Calculated properties

hcp Cu(0001) slab, 16.5-Å-thick slab
functional: r2SCAN
average nearest-neighbor distance ⟨dNN⟩: 2.522 Å
film thickness (nucleus to nucleus): 14.42 Å
minimum interatomic distance: 2.518 Å

RhO2 (space group P42/mnm), (100) surface, 4.5 Å film
functional: PBE
remark: doubtful: it includes the strain energy of another functional's geometry
γ_surf: 1.36 J/m²